DFT results

When GaInPSb (#25) is calculated with r2SCAN (remark: without LO-TO splitting), the top zone-centre optical mode is 318 cm⁻¹. When TiHfZnMgN₄ (#10) (+2.4% biaxial strain in the (001) plane, other dimensions held) is calculated with MACE-MPA-0+D3(BJ) (machine-learned potential), the E_strained − E_unstrained is 17.69 meV atom⁻¹ and the average in-plane stress (σxx + σyy)/2 (tensile > 0) is 10.70 GPa.